r2SCAN ΔSCF run on cuprite Cu₂O, Hᵢ–V_O complex, charge -1, atom: O with 4 Cu at 1.82 to 1.89 Å, 2.5 Å from the defect (remark: such values missed their lab check) finished: initial-state part of the O 1s shift (relative to the perfect crystal) = -0.79 eV
r2SCAN ΔSCF on r2SCAN+rVV10 geometries run on a-HfO₂ functionalized with OH at 6.7 groups/nm², O atom (bonded to O and 2 Hf of the surface) of adsorbed atomic O, areal coverage of 0.84 per square nanometer (remark: not checked against measurements; one small patch, and a learned potential made the glass; a bond of the surface opens) finished: initial-state part of the O 1s shift (relative to O bonded to 2 H in gaseous H2O) = 0.57 eV
r2SCAN ΔSCF on r2SCAN+rVV10 geometries run on a-Al₂O₃ functionalized with OH at 7.2 groups/nm², O atom (bonded to C, and to Al of the surface) of intact adsorbed HCHO, areal coverage of 0.90 per square nanometer (remark: one small patch, and a learned potential made the glass; the surface is metastable, as it has a lower form; at best metastable, as a reacted form is lower) finished: initial-state part of the O 1s shift (relative to the substrate's own line) = 2.94 eV
PBEsol ΔSCF on HSE06 geometries run on bilayer of a-HfO₂ on top of a-InGa₃Zn₂O₈, O atom (bonded to 1 H at 0.97 Å, 1 Ga at 1.84 Å and 1 In at 2.19 Å; bonded to the added H; 2.3 Å into the amorphous InGa3Zn2O8 from the interface) at C on O's site with added H (charge +4; spin moment 1 μB; 1.0 Å into the amorphous InGa3Zn2O8 from the interface) in a stack (remark: atoms' shifts narrowly missed their lab check; one small model of the interface; includes a wider rearrangement of the stack; atoms move off their sites; a lower structure may be missing) finished: initial-state part of the O 1s shift (relative to the mean line inside the amorphous InGa3Zn2O8 without the defect) = 1.25 eV, final-state (screening) part of the O 1s shift (relative to the mean line inside the amorphous InGa3Zn2O8 without the defect) = 0.79 eV
r2SCAN ΔSCF on r2SCAN+rVV10 geometries run on (101) surface of α-cristobalite SiO₂ with a single-silanol density of 4.9 nm⁻², O atom (in C2H7O2Si; bonded to H and O; accepting an H bond from O, donating an H bond to O) of the adsorbed product of the step O-SiMe2(NMe2)* + H2O2 → O-SiMe2(OOH)* + HNMe2 (earlier: SiMe2(NMe2)2 binds at O-H and loses NMe2 as HNMe2), areal coverage of 0.61 per square nanometer (remark: not checked against measurements; the product may have lower forms) finished: initial-state part of the O 1s shift (relative to O bonded to H and O in gaseous H2O2) = 0.31 eV
r2SCAN ΔSCF on r2SCAN+rVV10 geometries run on hydroxylated (0001) slab of wurtzite ZnO (bridging OH: 5.6 nm⁻²), O atom (in C2H5O3Zn; bonded to H and O; accepting an H bond from O, donating an H bond to O) of the adsorbed product of the step O-ZnEt* + O3 → O-Zn(CH2CH2-OOOH)* (earlier: ZnEt2 binds at O-H and loses Et as C2H6), areal coverage of 0.92 per square nanometer (remark: not checked against measurements; the slab has an unscreened polarization field; the product may have lower forms) finished: initial-state part of the O 1s shift (relative to O bonded to O in gaseous O3) = -3.50 eV
r2SCAN ΔSCF on r2SCAN+rVV10 geometries run on bare InP(110), O atom (bonded to H and C; donating an H bond to O) of intact adsorbed acetylacetone (enol), coverage 0.68 per nm² (remark: not checked against measurements) finished: initial-state part of the O 1s shift (relative to O bonded to H and C in gaseous Hacac) = 1.64 eV
r2SCAN ΔSCF on r2SCAN+rVV10 geometries run on (100)-oriented Si₀.₅Ge₀.₅ with a bare surface (tilted dimers, p(2×2) superstructure), O atom (in ClMoO2; bonded to Mo, and to Si of the surface) of reacted MoO2Cl2 (split into ClMoO2 (on Ge and Si) and Cl (on Si)), areal coverage of 0.82 per square nanometer (remark: not checked against measurements; one random arrangement of the alloy; other products may be lower) finished: initial-state part of the O 1s shift (relative to O bonded to Mo in gaseous MoO2Cl2) = -0.33 eV
r2SCAN ΔSCF on r2SCAN+rVV10 geometries run on bare a-InGaZnO₄, O atom (bonded to Ru) of intact adsorbed RuO4, areal coverage of 0.86 per square nanometer (remark: not checked against measurements; one small patch, and a learned potential made the glass) finished: initial-state part of the O 1s shift (relative to O bonded to Ru in gaseous RuO4) = 0.60 eV
PBEsol ΔSCF on HSE06 geometries run on SiO2 on Si(001) under 1.5% biaxial compression, O atom (bonded to 2 Si at 1.61 to 1.63 Å with an angle of 166°; 1.6 Å from the defect's centre; 0.4 Å into the amorphous SiO2 from the interface) at a Si dangling bond (backed by two Si and one O) (charge 0; spin moment 1 μB; 0.8 Å into the Si from the interface) in a stack (remark: atoms' shifts narrowly missed their lab check; one small model of the interface) finished: initial-state part of the O 1s shift (relative to the same atom without the defect) = 0.22 eV, final-state (screening) part of the O 1s shift (relative to the same atom without the defect) = -0.22 eV
r2SCAN ΔSCF on r2SCAN+rVV10 geometries run on pristine bixbyite-type Y₂O₃(111), O atom (in ClMoO2; bonded to Mo, and to Y of the surface) of reacted MoO2Cl2 (split into ClMoO2 (on O and Y) and Cl (on Y)), areal coverage of 0.52 per square nanometer (remark: not checked against measurements; other products may be lower) finished: initial-state part of the O 1s shift (relative to O bonded to Mo in gaseous MoO2Cl2) = -2.07 eV
r2SCAN ΔSCF on r2SCAN+rVV10 geometries run on TiN(111), with a full layer of O in the places of the next N, and H on one O in three, O atom (bonded to C and Hf; accepting an H bond from O; one of 4 alike) of intact adsorbed Hf(OMe)4, coverage 1.08 per nm² (remark: not checked against measurements; an idealized termination) finished: initial-state part of the O 1s shift (relative to O bonded to C and Hf in gaseous Hf(OMe)4, after adding the adsorbate-free surface's work function) = 0.68 eV
r2SCAN ΔSCF on r2SCAN+rVV10 geometries run on hydroxylated monoclinic ZrO2(-111), with 4.5 bridging OH per nm², O atom (in C9H17N2O3Zr; bonded to 2 O) of the adsorbed product of the step O-Zr(C5H5)(NMe2)2* + O3 → O-Zr(NMe2)2(C5H5O3)* (earlier: ZrCp(NMe2)3 binds at O-H and loses NMe2 as HNMe2), coverage 0.75 per nm² (remark: not checked against measurements; the product may have lower forms) finished: initial-state part of the O 1s shift (relative to O bonded to 2 O in gaseous O3) = -5.52 eV
r2SCAN ΔSCF on r2SCAN+rVV10 geometries run on Ru(0001) with one fcc-bound H atom per top-layer Ru atom, O atom (in C3H2CoNO4; bonded to C; one of 3 alike) of reacted Co(CO)3(NO) (turned into C3HCoNO4 (with H from the slab, on H and Ru)), areal coverage of 0.99 per square nanometer (remark: not checked against measurements; other products may be lower) finished: initial-state part of the O 1s shift (relative to O bonded to C in gaseous Co(CO)3(NO), after adding the adsorbate-free surface's work function) = 0.40 eV
r2SCAN ΔSCF on r2SCAN+rVV10 geometries run on unfunctionalized (0001) face of hexagonal La₂O₃, surface O atom (bonded to 3 La, and to Hf of the adsorbate; 0.5 Å above the adsorbate-free surface's top heavy atom) beside the adsorbed product of the step Hf(NMe2)4 → Hf(NMe2)3* + NMe2*, areal coverage of 0.83 per square nanometer (remark: its lab check passed, but had no case like this; the substrate's O line converged slowly; the product may have lower forms) finished: initial-state part of the O 1s shift (relative to the substrate's own line) = 0.10 eV
r2SCAN ΔSCF on r2SCAN+rVV10 geometries run on clean (100)-oriented MgO surface, surface O atom (bonded to 4 Mg, and to W of the adsorbate; 0.5 Å above the adsorbate-free surface's top heavy atom) beside intact adsorbed WF6, areal coverage of 0.71 per square nanometer (remark: its lab check passed, but had no case like this; a bond of the surface opens) finished: initial-state part of the O 1s shift (relative to the substrate's own line) = 2.10 eV
PBEsol ΔSCF on HSE06 geometries run on monoclinic HfO₂(001) slab supported on non-crystalline SiO₂, O atom (bonded to 1 Si at 1.63 Å and 2 Hf at 2.02 to 2.35 Å; 3.3 Å from the defect's centre; at the interface) at an O vacancy (charge -1; spin moment 1 μB; 0.2 Å into the monoclinic HfO2 from the interface) in a stack (remark: atoms' shifts narrowly missed their lab check; one small model of the interface) finished: initial-state part of the O 1s shift (relative to the mean line inside the monoclinic HfO2 without the defect) = -0.63 eV, final-state (screening) part of the O 1s shift (relative to the mean line inside the monoclinic HfO2 without the defect) = 0.66 eV
r2SCAN ΔSCF on r2SCAN+rVV10 geometries run on bare Si(100), with buckled dimers (p(2×2)), O atom (bonded to N, and to Si of the surface) of intact adsorbed Co(CO)3(NO), coverage 0.85 per nm² (remark: not checked against measurements) finished: initial-state part of the O 1s shift (relative to O bonded to N in gaseous Co(CO)3(NO)) = -2.06 eV
PBEsol ΔSCF on HSE06 geometries run on Si₀.₅Ge₀.₅(001)/SiO₂ heterostructure with the Si₀.₅Ge₀.₅ epitaxially strained to Si, O atom (bonded to 2 Si at 1.61 to 1.63 Å with an angle of 167°; 1.6 Å from the defect's centre; 0.4 Å into the amorphous SiO2 from the interface) at a Si dangling bond (backed by one Ge, one O and one Si) (charge 0; spin moment 1 μB; 0.7 Å into the Si0.5Ge0.5 from the interface) in a stack (remark: atoms' shifts narrowly missed their lab check; one small model of the interface; the alloy is an ordered stand-in) finished: initial-state part of the O 1s shift (relative to the mean line inside the amorphous SiO2 without the defect) = 0.09 eV, final-state (screening) part of the O 1s shift (relative to the mean line inside the amorphous SiO2 without the defect) = -1.18 eV
PBEsol ΔSCF on HSE06 geometries run on bilayer of a-Al₂O₃ on top of a-InGaZnO₄, O atom (bonded to 3 Al at 1.78 to 1.82 Å; 2.9 Å from the defect's centre; 1.5 Å into the amorphous Al2O3 from the interface) at an O vacancy with added N (charge 0; spin moment 1 μB; 0.6 Å into the amorphous InGaZnO4 from the interface) in a stack (remark: atoms' shifts narrowly missed their lab check; one small model of the interface) finished: initial-state part of the O 1s shift (relative to the same atom without the defect) = -0.06 eV, final-state (screening) part of the O 1s shift (relative to the same atom without the defect) = -0.05 eV
r2SCAN ΔSCF on r2SCAN+rVV10 geometries run on clean (110)-oriented RuAl surface, O atom (bonded to C) of intact adsorbed Co(CO)3(NO), areal coverage of 1.00 per square nanometer (remark: not checked against measurements; at best metastable, as a reacted form is lower) finished: initial-state part of the O 1s shift (relative to O bonded to C in gaseous Co(CO)3(NO), after adding the adsorbate-free surface's work function) = -0.50 eV
r2SCAN ΔSCF on r2SCAN+rVV10 geometries run on beta-Si₃N₄ (0001) (clean surface), O atom (bonded to O, and to N of the surface) of intact adsorbed O2, areal coverage of 0.67 per square nanometer (remark: not checked against measurements; the surface is metastable, as it has a lower form; at best metastable, as a reacted form is lower) finished: initial-state part of the O 1s shift (relative to O bonded to 2 H in gaseous H2O) = 3.91 eV
PBEsol ΔSCF on HSE06 geometries run on orthorhombic Hf₀.₅Zr₀.₅O₂(100)/amorphous SiO₂ stack, O atom (bonded to 1 Si at 1.68 Å, 1 Zr at 2.06 Å and 1 Hf at 2.26 Å; 2.1 Å from the defect's centre; 0.1 Å into the amorphous SiO2 from the interface) at an O vacancy (charge -1; spin moment 1 μB; 0.3 Å into the orthorhombic Hf0.5Zr0.5O2 from the interface) in a stack (remark: atoms' shifts narrowly missed their lab check; one small model of the interface; the alloy is an ordered stand-in; includes this model's interface dipole) finished: initial-state part of the O 1s shift (relative to the mean line inside the orthorhombic Hf0.5Zr0.5O2 without the defect) = -0.40 eV, final-state (screening) part of the O 1s shift (relative to the mean line inside the orthorhombic Hf0.5Zr0.5O2 without the defect) = 0.30 eV